[PBEsol on HSE06 geometries] ZrSiO4 in I41/amd, Al on Si's site next to a vacancy of O, charge +2, spin 1/2, about C1 symmetry, nucleus: Al with 4 O at 1.69 to 1.85 Å, part of the defect, 2.83 Å from the atom with the most spin (remark: the isotropic part lacks core polarization): isotropic ²⁷Al HFCC = -0.85 MHz, ²⁷Al dipolar hyperfine coupling b (A_∥ = a_iso + 2b) = 0.66 MHz
[PBEsol] beryllium-doped wurtzite ZnO (8.33% of cation sites), film orientation (0001), +3% biaxial strain, Zn44Be4O48 simulation cell, one quasi-random structure (remark: not checked against measurements): piezoelectrically stiffened longitudinal sound velocity along the c axis = 6.04 km/s